According to rev-vdW-DF2, an ordered monolayer of the thiol C7H8S (R-SH → RS* + H*, R = benzyl, H* on a surface anion) on bare GaN(10-10) surface (remark: not checked against measurements; a small difference, which magnifies errors) has an incremental reaction energy per added molecule (2.43 → 3.04 nm⁻², negative if exothermic) of -2.6 eV and an incremental reaction energy per added molecule (3.04 → 4.06 nm⁻², negative if exothermic) of -3.1 eV.

At the BEEF-vdW on rev-vdW-DF2 geometries level, an ordered monolayer of the amine C12H27N (R-NH2 → RNH2*, R = dodecyl) on bare RuAl(110) surface (remark: not checked against measurements; r2SCAN+rVV10's magnetism here may be an artefact; a small difference, which magnifies errors) shows an incremental reaction energy per added molecule (3.19 → 3.99 nm⁻², negative if exothermic) of -0.8 eV and an incremental reaction energy per added molecule (3.99 → 5.32 nm⁻², negative if exothermic) of -1.0 eV.

According to BEEF-vdW on rev-vdW-DF2 geometries, an ordered monolayer of the alkyne C14H26 (C-H* + R-C≡CH → C-CH=CHR*, R = dodecyl) on diamond(111) fully terminated by H, one H per top-layer C atom (remark: not checked against measurements; a small difference, which magnifies errors) has an incremental reaction energy per added molecule (3.65 → 4.56 nm⁻², negative if exothermic) of -1.6 eV and an incremental reaction energy per added molecule (4.56 → 5.21 nm⁻², negative if exothermic) of -1.3 eV.

At the r²SCAN+rVV10 on rev-vdW-DF2 geometries level, an ordered monolayer of the amine C10H6F17N (R-NH2 → RNH2*, R = 1H,1H,2H,2H-perfluorodecyl) on bare Ir(111) surface (remark: not checked against measurements; a thicker slab probably binds a little more strongly; a small difference, which magnifies errors) shows an incremental reaction energy per added molecule (2.24 → 2.62 nm⁻², negative if exothermic) of -2.3 eV and an incremental reaction energy per added molecule (2.62 → 3.14 nm⁻², negative if exothermic) of -1.6 eV.